Ba2Pt3 (space group R-3m) by r²SCAN+SOC → electronic DOS in a window of about ±0.2 eV centered on the Fermi energy 0.355 states/eV per atom
Mo5W3 (space group Fmmm) by HSE06 hybrid DFT → electronic DOS in a window of about ±0.2 eV centered on the Fermi energy 0.444 states/eV per atom
Ge2SSe3 (space group Pm) by rev-vdW-DF2 → electronic DOS in a window of about ±0.2 eV centered on the Fermi energy 0.231 states/eV per atom
CaIrRuSi2 (space group I-4m2) by r2SCAN meta-GGA → electronic DOS in a window of about ±0.2 eV centered on the Fermi energy 0.459 states/eV per atom, free-carrier plasma energy averaged over all directions 3.988 eV, basal-plane Drude plasma energy ħω_p 3.724 eV, ωp ∥ c 4.470 eV, product of resistivity and electron mean free path, averaged over directions 14.67 10⁻¹⁶ Ω m², ab-plane ρ × λ 17.48 10⁻¹⁶ Ω m²